Computed values

Within r²SCAN+U shifted to the HSE06 gap, ZnVO3 [No. 2] is found to have an onset of direct absorption at 1 per μm of 2.86 eV, a calculated onset above band gap of 0.12 eV, an onset of direct absorption at 10 per μm of 3.19 eV, a direct absorption at 589 nm of 0.00 per μm and an efficiency of an ideal solar cell 0.5 μm thick by direct absorption of 5.9 %.
Bi2OF4 [No. 15] was studied in r²SCAN shifted to the HSE06 gap+SOC, where its onset of direct absorption at 1 per μm equals 5.03 eV, its calculated onset above band gap equals 0.09 eV, its onset of direct absorption at 10 per μm equals 5.40 eV, its direct absorption at 589 nm equals 0.00 per μm and its efficiency of an ideal solar cell 0.5 μm thick by direct absorption equals 0.0 %.
Within r²SCAN shifted to the HSE06 gap+SOC, SrMgUO5 [No. 15] is found to have an onset of direct absorption at 1 per μm of 3.93 eV, a calculated onset above band gap of 0.19 eV, an onset of direct absorption at 10 per μm of 4.93 eV, a direct absorption at 589 nm of 0.00 per μm and an efficiency of an ideal solar cell 0.5 μm thick by direct absorption of 0.1 %.
Within r²SCAN shifted to the HSE06 gap, Rb2Th(AsO4)2 [No. 14] is found to have an onset of direct absorption at 1 per μm of 6.38 eV, a calculated onset above band gap of 0.22 eV, an onset of direct absorption at 10 per μm of 6.94 eV, a direct absorption at 589 nm of 0.00 per μm and an efficiency of an ideal solar cell 0.5 μm thick by direct absorption of 0.0 %.
CsTl2MnCl5 [No. 140] was studied in r²SCAN+U+rVV10 shifted to the HSE06 gap, where its onset of direct absorption at 1 per μm equals 4.41 eV, its calculated onset above band gap equals 0.09 eV, its onset of direct absorption at 10 per μm equals 4.97 eV, its direct absorption at 589 nm equals 0.00 per μm and its efficiency of an ideal solar cell 0.5 μm thick by direct absorption equals 0.0 %.
Within r²SCAN+rVV10 shifted to the HSE06 gap, Rb2AgPS4 [No. 2] is found to have an onset of direct absorption at 1 per μm of 3.63 eV, a calculated onset above band gap of 0.19 eV, an onset of direct absorption at 10 per μm of 4.45 eV, a direct absorption at 589 nm of 0.00 per μm and an efficiency of an ideal solar cell 0.5 μm thick by direct absorption of 0.8 %.
Li4Dy3BiS8 [No. 166] was studied in r²SCAN shifted to the HSE06 gap (remark: 4f levels left out), where its onset of direct absorption at 1 per μm equals 3.48 eV, its calculated onset above band gap equals 0.68 eV, its onset of direct absorption at 10 per μm equals 4.02 eV, its direct absorption at 589 nm equals 0.00 per μm and its efficiency of an ideal solar cell 0.5 μm thick by direct absorption equals 1.1 %.
Within r²SCAN+rVV10 shifted to the HSE06 gap, NaYSe2 [No. 166] is found to have an onset of direct absorption at 1 per μm of 3.74 eV, a calculated onset above band gap of 1.05 eV, an onset of direct absorption at 10 per μm of 3.78 eV, a direct absorption at 589 nm of 0.00 per μm and an efficiency of an ideal solar cell 0.5 μm thick by direct absorption of 0.3 %.
Li2FeV(PO4)2 [No. 11] was studied in r²SCAN+U shifted to the HSE06 gap, where its onset of direct absorption at 1 per μm equals 3.50 eV, its calculated onset above band gap equals 0.11 eV, its onset of direct absorption at 10 per μm equals 3.68 eV, its direct absorption at 589 nm equals 0.00 per μm and its efficiency of an ideal solar cell 0.5 μm thick by direct absorption equals 1.0 %.
YCrF6 [No. 12] was studied in r²SCAN+U+rVV10 shifted to the HSE06 gap, where its onset of direct absorption at 1 per μm equals 6.02 eV, its calculated onset above band gap equals 0.24 eV, its onset of direct absorption at 10 per μm equals 8.24 eV, its direct absorption at 589 nm equals 0.00 per μm and its efficiency of an ideal solar cell 0.5 μm thick by direct absorption equals 0.0 %.
Within r²SCAN+U+rVV10 shifted to the HSE06 gap, KTlV2Br8 [No. 148] is found to have an onset of direct absorption at 1 per μm of 3.30 eV, a calculated onset above band gap of 0.00 eV, an onset of direct absorption at 10 per μm of 3.36 eV, a direct absorption at 589 nm of 0.00 per μm and an efficiency of an ideal solar cell 0.5 μm thick by direct absorption of 1.6 %.
delafossite CuAlO2 [R-3m] was studied in r²SCAN shifted to the HSE06 gap, where its onset of direct absorption at 1 per μm equals 3.98 eV, its calculated onset above band gap equals 0.49 eV, its onset of direct absorption at 10 per μm equals 4.00 eV, its direct absorption at 589 nm equals 0.00 per μm and its efficiency of an ideal solar cell 0.5 μm thick by direct absorption equals 0.0 %.